YNi2Al2(100) (I4/mmm), 7.9 Å film
functional: PBEsol
work function: 4.07 eV

ZrV3C4 (R-3m), (11-20) surface, 4.5 Å film
functional: r²SCAN+SOC
work function: 4.04 eV

V3Cr2(001) (I4/mmm), 14.5 Å film
functional: HSE06
work function: 3.89 eV

IrAl6Si2(10-10) (P-62m), 11.5 Å film
functional: HSE06
remark: doubtful
work function: 3.56 eV

Hf2NiGeSi(010) (C2/m), 5.8 Å film
functional: r²SCAN+rVV10
work function: 4.43 eV

D019 WIr3(10-10) (P63/mmc), 14.3 Å film
functional: r²SCAN+D3(BJ)-ATM
work function: 5.08 eV

LaCo2P2(100) (P4/nmm), 6.0 Å film
functional: SOGGA
remark: doubtful
work function: 3.67 eV

Pd5AgSn3(10-10) (P63/mcm), 13.7 Å film
functional: HSE12s
work function: 4.73 eV

NaCl-type PuBi(110), 8.9 Å film
functional: PBEsol+SOC
remark: not the ground state
work function: 3.74 eV

TiCuSb (I4/mmm), (001) surface, 13.4 Å film
functional: LDA
work function: 3.95 eV

K5AuP2(11-20) (R-3m), 5.6 Å film
functional: PBEsol
work function: 1.82 eV

PdAg4Sn(110) (C2/m), 7.6 Å film
functional: r²SCAN
work function: 4.35 eV